DFT results

hybrid DFT (HSE06) run on lanthanum aluminum niobium oxide (LaAlNb2O8) (P-3m1, trigonal) finished: calculated E_gap = 5.86 eV
DFT (r2SCAN) run on Cu-Al compound Cu9Al16 (Fm-3m, cubic) finished: intermediate principal plasma energy normalized to the largest = 1
r²SCAN+rVV10, averaged at 300 K run on In4V2O7 (P-3m1) finished: average effective mass of holes = 0.20 m_0
r²SCAN+rVV10 run on La2TeI (R-3m) finished: volume per atom = 33.7 A^3/atom